Simulation summary

Task: estimate the N12 result for MnFe2ZnN (P4/mmm).
Answer: net moment 0.8 μB per atom

Q: What does PBEsol+SOC give for ScMn2Si2 (I4/mmm)?
A: The net moment is 0.7 μB per atom.

Task: estimate the HSE result for VMoF6 (R-3) (+1.5% uniaxial strain along [11-20]).
Answer: net moment 0.6 μB per atom

Task: estimate the GGA-PBEsol result for V2Mn3Al (Cmmm) (under uniaxial strain of -0.8% in the [100] direction) (remark: doubtful).
Answer: net moment 0.3 μB per atom

Task: estimate the r2SCAN+rVV10 result for VNiC (P-62m) (lattice parameters set to TiNiC values).
Answer: net moment 0.2 μB per atom

Q: What does LDA (VWN) give for Y3Co2Ga (P4/mmm) (-2.25% biaxial strain in the (001) plane, other dimensions held) (remark: doubtful)?
A: The net moment is 0.1 μB per atom.

Task: estimate the r²SCAN result for Dy2CuAu (Fm-3m).
Answer: net moment 2.4 μB per atom

Task: estimate the r2SCAN+rVV10 result for Ba3NiO4 (R-3c) (under uniaxial strain of -2.4% in the [11-20] direction).
Answer: net moment 0.2 μB per atom

Task: estimate the LDA (VWN) result for Mn4Pt3Ni (P4/mmm).
Answer: net moment 2.2 μB per atom

Task: estimate the GGA-PBEsol result for Co2Ir2Ni (Cm).
Answer: net moment 0.5 μB per atom

Task: estimate the GGA-PBEsol result for MnInSn (Pmmm).
Answer: net moment 0.0 μB per atom

Q: What does DFT-LDA give for Pd7Co (Fm-3m)?
A: The net moment is 0.5 μB per atom.